Calculated properties

We ran PBEsol on r2SCAN geometries on the model's 8 Al atoms bonded to six O in the amorphous Al2O3 in a stack of a-Al2O3 between two TaN(001) contacts (remark: atoms' shifts narrowly missed their lab check; one small model of the interface; the stack has a lower, rebuilt form; the shift's zero is unsure by a few tenths of an eV; the frozen core made Al's shifts 12% off in test molecules) and found that its average initial-state Al 2p core-level shift relative to the mean line in amorphous Al2O3 3 to 5.5 Å from the metal is 0.01 eV, its lower end of the range of initial-state Al 2p XPS shifts relative to the mean line 3 to 5.5 Å away from the metal in amorphous Al2O3 is -0.31 eV and its maximum initial-state Al 2p core-level shift relative to the mean line in amorphous Al2O3 3 to 5.5 Å from the metal is 0.37 eV.